First-principles data

[r²SCAN+rVV10 shifted to the HSE06 gap] C14H12ClN3OS (P-1): energy at which direct absorption first reaches 1 per micrometre = 3.57 eV, calculated blueshift of the absorption onset from the bandgap = 0.24 eV, energy at which direct absorption first reaches 10 per micrometre = 3.66 eV, linear absorption coefficient (direct transitions, 589 nm) = 0.00 per μm, maximum theoretical PV efficiency for a 0.5-micrometer-thick absorber (direct absorption only) = 1.1 %
[r²SCAN+rVV10] P4N3Cl11 (R3): P 3p PDOS per atom integrated over occupied states = 1.5, occupied P 3p band center relative to the valence band maximum = -6.76 eV, N 2p PDOS per atom integrated over occupied states = 4.1, occupied N 2p band center relative to the valence band maximum = -3.56 eV, Cl 3p PDOS per atom integrated over occupied states = 5.2, occupied Cl 3p band center relative to the valence band maximum = -3.49 eV
[r2SCAN meta-GGA] Pt5As (C2/m): formation enthalpy = -0.08 eV atom⁻¹
[r2SCAN meta-GGA] In4IrRh (P4/mmm): bandgap calculated with spin–orbit coupling (SOC) = 0.00 eV
[r2SCAN meta-GGA] Al8Cu4Er (I4/mmm): bandwidth of hyperbolic dispersion = 0.00 eV, mean interband ε″ (800–2500 nm) = 60
[r²SCAN+rVV10] CsGdPo2 (R-3m): net magnetic moment μ = 0.00 Bohr magnetons per atom
[r²SCAN+rVV10] ZnCaSr2N (P4/mmm): average QTAIM atomic volume of Sr = 21.7 Å3, average QTAIM atomic volume of Ca = 16.5 Å3, average QTAIM atomic volume of Zn = 50.8 Å3, average QTAIM atomic volume of N = 21.7 Å3
[r2SCAN meta-GGA] Co12Y2P7 (P-6): resistivity–mean free path product along the worst axis = 50.9 ×10⁻¹⁶ Ω m², charge-current spin polarization P_j = 70 %